DFT results

Formula  Symmetry  Case  Method  Remark  Result
hexagonal VTa2N3  P-6  -  PBE  doubtful  N(E) within ~0.2 eV of EF 0.199 states/eV per atom
monoclinic AlGa5N6  Cm  (001)-plane biaxial strain: -2.4%  GFN1-xTB (tight binding)  -  cell volume per atom 12.5 A^3/atom
monoclinic VOF  P2_1/c  -  LDA  -  N(E) within ~0.4 eV of EF 0.487 states/eV per atom; spin polarization ratio near the Fermi energy 85.38 %; maximum local spin moment 1.884 μ_B; total-energy difference E − E_R-3 -40.73 meV atom⁻¹
hexagonal Mn2SeTe  P-6m2  +1% biaxial strain parallel to (11-20), zero out-of-plane strain  LDA  -  net magnetic moment μ 0.00 Bohr magnetons per atom
WSeTe  -  sheet, -2% biaxial strain in its plane  PBE0@PBE  doubtful  VBM depth below vacuum 5.84 eV
CdCl2-type NiCl2  R-3m  +1% biaxial strain in the (0001) plane  LDA (VWN)  -  net magnetic moment μ 0.67 Bohr magnetons per atom
WMoSe2Te2  P-6m2  -  PBEsol  doubtful: it includes the strain energy of another functional's geometry  formation energy from the elements -0.38 eV atom⁻¹
monoclinic MoWS4  Pm  -  PBE+D3(BJ)  -  hole conductivity effective mass (directional harmonic mean) 0.668 m0